DFT results

formula	space group	case	theory	remark	result
beta-gallia	C2/m	Au_Ga, charge -1, spin 1/2, on the Ga site with 6 O at a mean 2.00 Å, about C1 symmetry, nucleus: Au with 5 O at 2.09 to 2.42 Å, part of the defect and with the most spin	PBEsol on HSE06 geometries	-	Voronoi spin population of the atom 0.516 electrons
monoclinic hafnium dioxide	-	(Si_Hf–W_Hf) defect complex, charge -1, spin 1/2, about C1 symmetry, nucleus: Hf with 7 O at 2.05 to 2.26 Å, 3.37 Å from the atom with the most spin	DFT-HSE06	may be spin-contaminated	Voronoi spin population of the atom 0.005 electrons; local s-channel spin population (PAW-sphere projection) 0.001 electrons; d-orbital spin population in the atom's PAW sphere 0.004 electrons
4H-carborundum	-	Au_Si, 4H polytype, charge -2, spin 1/2, on the hexagonal site of Si, about Cs symmetry, nucleus: Si with 4 C at 1.82 to 1.90 Å, 3.1 Å from the atom with the most spin, mean of 4 alike	PBEsol on HSE06 geometries	-	Voronoi spin population of the atom 0.005 electrons
elemental silicon	-	(Bi_Si–Pt_Si) defect complex, charge 0, spin 1/2, about Cs symmetry, nucleus: Si with 3 Si at 2.34 Å and 1 Bi at 2.63 Å, 4.43 Å from the atom with the most spin	DFT-HSE06	the ground state is unsure	Voronoi spin population of the atom 0.062 electrons; local s-channel spin population (PAW-sphere projection) 0.002 electrons; atomic p spin population ρp (PAW sphere) 0.022 electrons; d-orbital spin population in the atom's PAW sphere 0.001 electrons
ordered Hf0.5Zr0.5O2	Pc	(F_O–La_Zr) defect complex, polar orthorhombic phase, Hf and Zr in alternate (001) planes, charge -1, spin 1/2, on the O site with 1 Hf and 2 Zr at a mean 2.11 Å, about C1 symmetry, nucleus: Hf with 7 O at 2.06 to 2.23 Å, 3.38 Å from the atom with the most spin	DFT-HSE06	this charge is never the stable one	Voronoi spin population of the atom 0.019 electrons; local s-channel spin population (PAW-sphere projection) 0.001 electrons; d-orbital spin population in the atom's PAW sphere 0.018 electrons
HfSiO4	I41/amd	Ti on Hf's site next to a vacancy of O, charge +1, spin 1/2, about Cs symmetry, nucleus: Si with 4 O at 1.62 to 1.63 Å, 3.46 Å from the atom with the most spin	PBEsol on HSE06 geometries	-	Voronoi spin population of the atom 0.002 electrons
cubic diamond (C)	-	Mn at a substitutional site, charge +1, spin 1, about C3v symmetry, nucleus: C with 4 C at 1.53 to 1.55 Å, 3.91 Å from the atom with the most spin, mean of 12 alike	r2SCAN on HSE06 geometries	-	Voronoi spin population of the atom -0.002 electrons
hexagonal lanthanum(III) oxide	P-3m1	(N_O–N_O) defect complex, charge -1, spin 1/2, on the O site with 6 La at a mean 2.73 Å and the O site with 4 La at a mean 2.39 Å, about Cs symmetry, nucleus: La with 2 N at 2.34 to 2.78 Å and 5 O at 2.37 to 2.83 Å, 2.78 Å from the atom with the most spin, mean of 2 alike	DFT-HSE06	this charge is never the stable one	Voronoi spin population of the atom 0.007 electrons; atomic p spin population ρp (PAW sphere) 0.003 electrons; f component of the site's PAW-sphere spin magnetisation 0.003 electrons